Ga2SeS, Sb substituting for Se in a sheet, 1 in 8
functional: DFT (r2SCAN)
substitutional energy: 2.4 eV

TiZr₅C₆ [C2/m, No. 12], (100) facet, 6.9 Å film
functional: r²SCAN+SOC
remark: doubtful: it includes the strain energy of another functional's geometry
specific surface energy: 1.6 J m⁻²